- Sr2PoO (R-3m): r2SCAN meta-GGA r2SCAN electronic dielectric constant 5.90
- Cd2TeSe (R3m), element: Cd: r2SCAN meta-GGA average screening-induced shift of the cadmium 3d5/2 level 0.90 eV
- V2MnSrNa2O8 (P2_1/c): r2SCAN+U (remark: the magnetic order is undecided) net spin moment 0.36 μB/atom
- Al3Co (C2/m), C in an interstitial position: r2SCAN meta-GGA binding energy of a single interstitial C atom -2.01 eV, ΔV on adding one C atom -0.9 Å3, change in total magnetization of the cell upon insertion of one C atom 0.00 μ_B
- K5Br4Cl (R-3m): r2SCAN+rVV10 bulk modulus B_0 18 GPa
- Al4ZnAs4Se (R3m): r2SCAN meta-GGA (remark: no self-trapped carrier was found) self-trapping energy E_ST of a hole 0.00 eV
- Al7In8Cu16SbSe16S16 (P1), spin polarisation off: r2SCANh heat of formation -0.72 eV per atom
- Pd5Te2 (C2/m): r2SCAN meta-GGA average volume per atom 17.5 A^3/atom
- Y3Mg2Os (Cmmm), (110) surface: r2SCAN meta-GGA electron work function 3.09 eV
- Zn2CaP2 (P-3m1): r2SCAN meta-GGA elastic shear modulus 51 GPa, Young's modulus (Y) 124 GPa
- Sn8SrBa15O32 (Cm): r2SCANh calculated bandgap energy 4.38 eV
- kappa-CoW4Hf9(0001) surface, spin polarisation off: r2SCAN meta-GGA surface energy per unit area 2.42 J/m²